With a mean-field microkinetic model on rev-vdW-DF2 (worse than guessing on published processes), we obtain for iridium thermal ALD on the Ir(111) surface by alternating IrH(CO)<sub>4</sub> and N<sub>2</sub>H<sub>4</sub> pulses (doses: 10 Pa for 2 s then 100 Pa for 10 s, with 5 s purges) (remark: this model missed its lab check; the model has no sink for the precursor's carbon, so any that stays limits growth; unlimited, CVD-like growth from an endless supply of gas) a net growth per cycle (GPC) of Ir at 400 °C of 120000 atoms/nm².